Si(100)-(2×1):H surface (one H per dimer atom) after substitution of I for H at 1.7 sites/nm², recoil ejection of I from the surface, 1.18 nm² slab at 0 K, outermost I with 1 bond to substrate Si, launched at 4.348 eV along the outward normal, single run
functional: r²SCAN molecular dynamics
kinetic energy of the I along the normal (at 20.59 fs): 3.72 eV
kinetic energy of the I along the normal (at 42.59 fs): 2.78 eV
kinetic energy of the I along the normal (at 71.19 fs): 1.78 eV
kinetic energy of the I along the normal (at 104.19 fs): 1.03 eV
kinetic energy of the I along the normal (at 150.39 fs): 0.66 eV